{"formula": "WFeIr2", "sg": "Cmcm, No. 63", "xc": "r2SCAN", "shear modulus [GPa]": 152, "Young's modulus [GPa]": 389}
{"formula": "Ag2ZnSiO4", "sg": "Pc, No. 7", "xc": "r2SCAN", "shear modulus [GPa]": 18, "Young's modulus [GPa]": 52}
{"formula": "Pd3AsS5", "sg": "P212121, No. 19", "xc": "r2SCAN", "shear modulus [GPa]": 34, "Young's modulus [GPa]": 86}
{"formula": "V2Al5Ge", "sg": "P4/mmm", "xc": "r2SCAN", "shear modulus [GPa]": 99, "Young's modulus [GPa]": 234}